cubic Y2O3, pair made of F substituting for O and F substituting for O, charge -1, spin 1/2, about C1 symmetry, nucleus: Y with 4 O at 2.19 to 2.34 Å and 1 F at 2.34 Å, with the most spin by HSE06 (remark: hardly checked against measurements for such a metal; the orbital term is left out, and may be large; the isotropic part lacks core polarization) => ⁸⁹Y hyperfine A-tensor eigenvalue of smallest magnitude -50.0 MHz, ⁸⁹Y principal hyperfine coupling constant (intermediate in magnitude) -50.4 MHz, largest-magnitude principal value of the ⁸⁹Y hyperfine tensor -58.6 MHz
sapphire (Al2O3), pair made of Y substituting for Al and Y substituting for Al, charge -1, spin 1/2, about C1 symmetry, nucleus: Y with 7 O at 2.08 to 3.05 Å, part of the defect and with the most spin by HSE06 (remark: hardly checked against measurements for such a metal; the orbital term is left out, and may be large; the isotropic part lacks core polarization) => ⁸⁹Y hyperfine A-tensor eigenvalue of smallest magnitude -71.5 MHz, ⁸⁹Y principal hyperfine coupling constant (intermediate in magnitude) -79.0 MHz, largest-magnitude principal value of the ⁸⁹Y hyperfine tensor -97.4 MHz
HfSiO4 (space group I41/amd), pair made of N substituting for O and Y substituting for Hf, charge 0, spin 1, about Cs symmetry, nucleus: Y with 7 O at 2.19 to 2.38 Å and 1 N at 2.68 Å, part of the defect, 2.68 Å from the atom with the most spin by HSE06 (remark: the isotropic part lacks core polarization) => ⁸⁹Y hyperfine A-tensor eigenvalue of smallest magnitude 1.78 MHz, ⁸⁹Y principal hyperfine coupling constant (intermediate in magnitude) 1.80 MHz, largest-magnitude principal value of the ⁸⁹Y hyperfine tensor -1.87 MHz